r²SCAN gives Ga3Al2P4As [R3m] a mean atomic volume of 20.8 Å³ per atom.
r²SCAN+rVV10 gives Al₅Ni₂Ti [No. 10] a mean atomic volume of 13.9 Å³ per atom.
GGA-PBEsol predicts that CuCdHgGaS4 [I-4] has a mean atomic volume of 21.4 Å³ per atom.
GGA-PBEsol predicts that CuZr₂AsP [No. 156] (at 2.5 GPa) has a mean atomic volume of 16.5 Å³ per atom.